Simulation summary

Task: estimate the optB86b-vdW result for the (010) surface of CsRbIn2O2 [Cm] (7.1 Å film) (remark: doubtful: the cells may differ in a second way, such as a distortion that only some of them made, so their differences needn't come from the stated change).
Answer: CBM depth below vacuum 2.39 eV

Task: estimate the DFT-r2SCAN result for a nanosheet of Bi₄Sb₂S₂Te₇ (remark: doubtful).
Answer: CBM depth below vacuum 4.59 eV

Q: What does DFT-PBEsol give for a (001)-oriented surface of orthorhombic PbO₂ [Pnma] (8.5 Å thin film) (remark: doubtful: the cells may differ in a second way, such as a distortion that only some of them made, so their differences needn't come from the stated change)?
A: The CBM depth below vacuum is 7.57 eV.

Task: estimate the r²SCAN+rVV10 result for a (100)-oriented surface of melilite-type Ba₂CuGe₂O₇ (12.7 Å thin film).
Answer: CBM depth below vacuum 3.78 eV

Q: What does DFT-HSE06 give for a (010)-oriented surface of monoclinic Cu₂SiS₃ (11.0 Å thin film)?
A: The CBM depth below vacuum is 4.47 eV.

Q: What does optPBE-vdW give for a (100)-oriented surface of tetragonal Na₂CrO₄ [I-42m] (8.3 Å thin film)?
A: The CBM depth below vacuum is 4.31 eV.

Task: estimate the HISS result for a (11-20)-oriented surface of trigonal Hf₂TiSiC₄ [P3m1] (6.8 Å thin film).
Answer: CBM depth below vacuum 2.38 eV

Q: What does r²SCAN+D3(BJ) give for the (10-11) surface of WN2 [P6422] (15.8 Å film)?
A: The CBM depth below vacuum is 5.02 eV.

Q: What does MS2 give for a nanosheet of orthorhombic Ge₂SeTe [Pmc2₁] (2L) (remark: doubtful)?
A: The CBM depth below vacuum is 3.62 eV.

Q: What does DFT-PBEsol give for the (11-20) surface of Ca4N2ClI [R-3m] (9.2 Å film)?
A: The CBM depth below vacuum is 2.08 eV.

Task: estimate the WC result for a (101)-oriented surface of tetragonal SrB₂C₂ [I4/mcm] (8.9 Å thin film).
Answer: CBM depth below vacuum 3.16 eV

Task: estimate the DFT-r2SCAN result for a (110)-oriented surface of monoclinic Ge₂Si₃ [C2/c] (slab thickness 4.7 Å, H-passivated).
Answer: CBM depth below vacuum 2.62 eV

Q: What does PBEsol+U give for a (100)-oriented surface of tetragonal AgZnVO₄ [I-4] (7.6 Å thin film)?
A: The CBM depth below vacuum is 4.38 eV.

Q: What does DFT-HSE06 give for a (100)-oriented surface of orthorhombic Ag₂GeSSe₂ [Cmc2₁] (6.1 Å thin film)?
A: The CBM depth below vacuum is 3.92 eV.

Q: What does DFT-PBEsol give for a (110)-oriented surface of tetragonal Na₃BrI₂ [I4/mmm] (9.4 Å thin film)?
A: The CBM depth below vacuum is 2.19 eV.

Task: estimate the DFT-r2SCAN result for the (11-20) surface of RbK5As2 [P3m1] (5.8 Å film).
Answer: CBM depth below vacuum 1.69 eV

Q: What does DFT (LDA) give for a (11-20)-oriented surface of rhombohedral AgInSeTe [R3m] (4.4 Å thin film)?
A: The CBM depth below vacuum is 4.20 eV.

Task: estimate the DFT-r2SCAN result for a (11-20)-oriented surface of trigonal BaMgBiH [P3m1] (4.8 Å thin film).
Answer: CBM depth below vacuum 2.49 eV

Task: estimate the DFT-PBEsol result for a (001)-oriented surface of tetragonal KBH₄ (16.3 Å thin film).
Answer: CBM depth below vacuum 0.93 eV

Q: What does N12-SX give for a sheet of GaAlSeS [P3m1] (4 layers) (remark: doubtful)?
A: The CBM depth below vacuum is 3.05 eV.

Q: What does DFT-r2SCAN give for a (001)-oriented surface of orthorhombic Rb₂CuCl₂Br₂ [Cmce] (10.7 Å thin film)?
A: The CBM depth below vacuum is 5.52 eV.

Q: What does DFT (LDA) give for the (001) surface of MgS2 [Pa-3] (15.2 Å film)?
A: The CBM depth below vacuum is 3.48 eV.

Task: estimate the DFT-HSE06 result for the (100) surface of MgAg2GeS4 [I-4] (14.1 Å film).
Answer: CBM depth below vacuum 4.53 eV

Task: estimate the DFT-PBEsol result for a (11-20)-oriented surface of trigonal MgYCuP₂ [P3m1] (4.0 Å thin film).
Answer: CBM depth below vacuum 3.02 eV

Q: What does DFT (LDA) give for a nanosheet of monoclinic Sb₄SSeTe₄ [Cm] (1 layer thick) (remark: doubtful)?
A: The CBM depth below vacuum is 4.34 eV.

Q: What does DFT-PBEsol give for a (010)-oriented surface of orthorhombic CsCNSe [Pnma] (9.5 Å thin film)?
A: The CBM depth below vacuum is 1.45 eV.

Task: estimate the HSEsol result for a (010)-cut slab of CdNiF₄ (~10 Å thick ({110} of the parent tetragonal lattice)).
Answer: CBM depth below vacuum 4.65 eV

Q: What does DFT-r2SCAN give for a (100)-cut slab of Sc₅SbSe₅ (approximately 12 Å thick, indexed in the ordered unit cell, with Bi on the outermost Sc sites)?
A: The CBM depth below vacuum is 3.79 eV.

Task: estimate the DFT-HSE06 result for a nanosheet of TiSn₂S₆.
Answer: CBM depth below vacuum 5.97 eV

Q: What does r²SCAN+D3(BJ)-ATM+SOC give for a (100)-oriented surface of orthorhombic Cs₂TlSb [Imm2] (13.8 Å thin film)?
A: The CBM depth below vacuum is 1.56 eV.

Q: What does BLYP give for the (100) surface of Ba2MgAsSb [Cmc21] (9.5 Å film)?
A: The CBM depth below vacuum is 1.91 eV.

Q: What does DFT-r2SCAN give for a (100)-oriented surface of tetragonal K₄AgCl₅ [I4] (14.3 Å thin film)?
A: The CBM depth below vacuum is 1.74 eV.